Calculated properties

When the (10-10) surface of MnAl5 [P6322] (8.2 Å film) is calculated with PET-OMat-S (machine-learned potential), the surface energy is 1.4 J/m^2.
When the (110) face of intermetallic V$_3$Mo$_2$Pd [P4/mmm] (t$_{film}$ = 8.7 Å) is calculated with r2SCAN, the surface energy is 2.5 J/m^2.
When the (10$\bar{1}$0) face of intermetallic LaY$_2$In$_6$ [P6/mmm] (t$_{film}$ = 14.7 Å) is calculated with HSE06 (remark: doubtful: it includes the strain energy of another functional's geometry), the surface energy is 0.7 J/m^2.
We ran SCAN+rVV10 on the (010) surface of CuSnSbSe3 [P21/m] (8.0 Å film) (remark: doubtful: it includes the strain energy of another functional's geometry) and found that its surface energy is 0.3 J/m^2.
We ran PET-OMat-S (machine-learned potential) on the (11-20) surface of YHfPt4Ga2 [P-6m2] (8.6 Å film) and found that its surface energy is 1.4 J/m^2.
When the (100) surface of Pd5Cu2Sb [I4/mmm] (6.1 Å film) is calculated with r2SCAN, the surface energy is 1.5 J/m^2.
We ran mBEEF on the (110) face of Cs$_2$NaFeCl$_6$ double perovskite (t$_{film}$ = 14.5 Å) (remark: doubtful: it includes the strain energy of another functional's geometry) and found that its surface energy is 0.2 J/m^2.
We ran PBEsol on the (110) surface of Cu5Al4 [I4/mmm] (11.1 Å film) and found that its surface energy is 1.5 J/m^2.
When the (010) face of intermetallic NiAu$_5$Cu$_6$ [Cmmm] (t$_{film}$ = 17.5 Å) is calculated with MACE-MPA-0 (machine-learned potential), the surface energy is 1.0 J/m^2.
We ran r2SCAN on the (100) face of intermetallic V$_2$Ni$_3$ [Cmcm] (t$_{film}$ = 19.0 Å) and found that its surface energy is 2.8 J/m^2.
We ran HSE06 on the (001) face of intermetallic Hf$_5$Ru$_6$Sn [Immm] (t$_{film}$ = 6.8 Å) (remark: doubtful: it includes the strain energy of another functional's geometry) and found that its surface energy is 2.9 J/m^2.
We ran r2SCAN+D3(BJ)+SOC on the (110) face of scandium hafnium nitride (ScHfN$_2$) [P4/mmm] (t$_{film}$ = 4.5 Å) (remark: doubtful: it includes the strain energy of another functional's geometry) and found that its surface energy is 2.0 J/m^2.
When the (11$\bar{2}$0) face of intermetallic RhCo$_3$Pt [R3m] (t$_{film}$ = 7.8 Å) is calculated with PBEsol, the surface energy is 2.4 J/m^2.
When the (110) face of intermetallic LaSc$_2$Al$_3$ [P4/mmm] (t$_{film}$ = 4.9 Å) is calculated with HSE12s+SOC (remark: doubtful: it includes the strain energy of another functional's geometry), the surface energy is 1.1 J/m^2.
We ran r2SCAN+SOC on the (10$\bar{1}$0) face of Hf$_3$C$_2$N [P$\bar{3}$m1] (t$_{film}$ = 5.6 Å) (remark: doubtful: it includes the strain energy of another functional's geometry) and found that its surface energy is 4.0 J/m^2.
We ran PBEsol+D3(BJ) on the (100) face of cadmium zinc sulfide (Cd$_2$Zn$_3$S$_5$) [C2] (t$_{film}$ = 4.4 Å) (remark: doubtful: it includes the strain energy of another functional's geometry) and found that its surface energy is 1.1 J/m^2.
When the (001) face of tungsten molybdenum germanide (WMo$_2$Ge$_6$) [Fmmm] (t$_{film}$ = 14.0 Å) is calculated with PBEsol, the surface energy is 1.9 J/m^2.
When the (110) face of intermetallic Ti$_4$MnRh$_3$ [P4/mmm] (t$_{film}$ = 10.5 Å) is calculated with mBEEF (remark: doubtful: it includes the strain energy of another functional's geometry), the surface energy is 2.1 J/m^2.
When the (100) surface of MgHf2In3 [Cmmm] (8.3 Å film) is calculated with PBEsol, the surface energy is 1.5 J/m^2.
We ran HSEsol on the (010) face of MgGa$_2$GeO$_6$ [C2/c] (t$_{film}$ = 10.4 Å) (remark: doubtful: it includes the strain energy of another functional's geometry) and found that its surface energy is 1.3 J/m^2.
When the (100) face of palladium indium arsenide (Pd$_3$In$_2$As) [Cmc2$_1$] (t$_{film}$ = 5.8 Å) is calculated with PBEsol (remark: doubtful: the cells may differ in a second way, such as a distortion that only some of them made, so their differences needn't come from the stated change), the surface energy is 1.1 J/m^2.
When the (10-10) surface of YbZnPb [P63mc] (12.2 Å film) is calculated with MACE-MPA-0 (machine-learned potential), the surface energy is 0.8 J/m^2.
When the (100) surface of Ag2Al2SSe3 [C2] (10.8 Å film) is calculated with HSE06, the surface energy is 0.7 J/m^2.
When the (100) face of strontium palladium ruthenium germanide (SrPdRuGe$_2$) [I$\bar{4}$m2] (t$_{film}$ = 8.4 Å) is calculated with LDA (VWN) (remark: doubtful: it includes the strain energy of another functional's geometry), the surface energy is 1.4 J/m^2.
We ran r2SCAN on the (100) face of intermetallic WMo$_8$ [I4/mmm] (t$_{film}$ = 9.4 Å) and found that its surface energy is 3.5 J/m^2.
We ran PBEsol on the (010) face of iron bismuth hafnium oxide (FeBi$_2$HfO$_6$) [P2$_1$/c] (t$_{film}$ = 12.0 Å) and found that its surface energy is 0.7 J/m^2.
We ran r2SCAN+rVV10 on the (100) face of intermetallic RuCoNi [C2/m] (t$_{film}$ = 20.9 Å) (remark: doubtful: it includes the strain energy of another functional's geometry) and found that its surface energy is 2.8 J/m^2.
We ran LDA on the (010) face of scandium gallium nitride (Sc$_4$GaN$_5$) [Immm] (t$_{film}$ = 8.9 Å) (remark: doubtful: it includes the strain energy of another functional's geometry) and found that its surface energy is 1.5 J/m^2.
We ran SevenNet-0 (machine-learned potential) on the (10$\bar{1}$0) face of calcium palladium arsenide (Ca$_2$Pd$_6$As$_3$) [P$\bar{6}$2m] (t$_{film}$ = 12.6 Å) and found that its surface energy is 0.7 J/m^2.
When the (110) face of intermetallic Sc$_5$SnBi$_4$ [I4/m] (t$_{film}$ = 19.8 Å) is calculated with r2SCAN+SOC (remark: doubtful: it includes the strain energy of another functional's geometry), the surface energy is 0.8 J/m^2.
When the (010) surface of Ag3MnF7 [Cm] (10.6 Å film) is calculated with PBEsol, the surface energy is 0.3 J/m^2.
We ran r2SCAN on the (0001) face of AcAt$_3$ [P6$_3$/m] (t$_{film}$ = 12.3 Å) and found that its surface energy is 0.3 J/m^2.